Simulation summary

Pb4CdHgS4Se2 (space group P1) by WC (remark: doubtful: it includes the strain energy of another functional's geometry) => E$_{f}$ -0.4 eV atom⁻¹